Calculated properties

Formula & Symmetry & Case & Method & Remark & net spin magnetization integrated over the cell [μ_B] & Maximum site-projected spin moment [μ_B] \\
\hline
Al$_2$PAs & P3m1 & neutral P vacancy (site 2 of 4), simulation box of 64 atoms & r²SCAN & doubtful: the moment doesn't fit the electron count, so bands are partly filled on this k-mesh & 0.778 & 0.079 \\